Calculations on CaLa$_3$Mn$_4$O$_{12}$ (Pm) with r²SCAN+U yield a plasma energy ħω_p of 3.06 eV, a root-mean-square Fermi velocity of 6.95 ×10⁵ m/s, a figure of merit ρ$_{0λ}$ of 37.1 ×10⁻¹⁶ Ω m², a smallest principal plasma frequency of 2.99 eV, a highest plasma frequency ω$_p$ in any direction of 3.13 eV and a ρ × λ (best axis) of 35.9 ×10⁻¹⁶ Ω m².

Calculations on TlPdPu$_2$S$_4$ (Cmcm) with r2SCAN yield a plasma energy ħω_p of 1.07 eV, a root-mean-square Fermi velocity of 1.25 ×10⁵ m/s, a figure of merit ρ$_{0λ}$ of 66.6 ×10⁻¹⁶ Ω m², a smallest principal plasma frequency of 0.53 eV, a highest plasma frequency ω$_p$ in any direction of 1.59 eV and a ρ × λ (best axis) of 31.4 ×10⁻¹⁶ Ω m².

Calculations on LaPdGaAl$_2$ (Imm2) with r2SCAN yield a plasma energy ħω_p of 4.64 eV, a root-mean-square Fermi velocity of 6.15 ×10⁵ m/s, a figure of merit ρ$_{0λ}$ of 14.5 ×10⁻¹⁶ Ω m², a smallest principal plasma frequency of 4.31 eV, a highest plasma frequency ω$_p$ in any direction of 4.85 eV and a ρ × λ (best axis) of 13.3 ×10⁻¹⁶ Ω m².

With r2SCAN, we obtain for Ca2Pd3Ga2 (C2/m) a plasma energy ħω_p of 4.25 eV, a root-mean-square Fermi velocity of 5.80 ×10⁵ m/s, a figure of merit ρ$_{0λ}$ of 16.8 ×10⁻¹⁶ Ω m², a smallest principal plasma frequency of 3.22 eV, a highest plasma frequency ω$_p$ in any direction of 4.73 eV and a ρ × λ (best axis) of 14.1 ×10⁻¹⁶ Ω m².

Calculations on Y6RhP2Se3 (C2/m) with r2SCAN yield a plasma energy ħω_p of 2.18 eV, a root-mean-square Fermi velocity of 3.06 ×10⁵ m/s, a figure of merit ρ$_{0λ}$ of 35.7 ×10⁻¹⁶ Ω m², a smallest principal plasma frequency of 1.67 eV, a highest plasma frequency ω$_p$ in any direction of 2.54 eV and a ρ × λ (best axis) of 28.7 ×10⁻¹⁶ Ω m².

Calculations on TiV2Sb (Ama2) with r2SCAN yield a plasma energy ħω_p of 2.13 eV, a root-mean-square Fermi velocity of 1.63 ×10⁵ m/s, a figure of merit ρ$_{0λ}$ of 19.0 ×10⁻¹⁶ Ω m², a smallest principal plasma frequency of 2.02 eV, a highest plasma frequency ω$_p$ in any direction of 2.22 eV and a ρ × λ (best axis) of 17.2 ×10⁻¹⁶ Ω m².

Calculations on RbYbS$_2$ (R-3m) with r²SCAN+rVV10 yield a plasma energy ħω_p of 0.71 eV, a root-mean-square Fermi velocity of 1.06 ×10⁵ m/s, a figure of merit ρ$_{0λ}$ of 146 ×10⁻¹⁶ Ω m², a smallest principal plasma frequency of 0.25 eV, a highest plasma frequency ω$_p$ in any direction of 0.85 eV and a ρ × λ (best axis) of 105 ×10⁻¹⁶ Ω m².

With r2SCAN, we obtain for ZrTiPt$_6$ (P4/mmm) a plasma energy ħω_p of 2.09 eV, a root-mean-square Fermi velocity of 3.91 ×10⁵ m/s, a figure of merit ρ$_{0λ}$ of 53.3 ×10⁻¹⁶ Ω m², a smallest principal plasma frequency of 2.04 eV, a highest plasma frequency ω$_p$ in any direction of 2.12 eV and a ρ × λ (best axis) of 51.2 ×10⁻¹⁶ Ω m².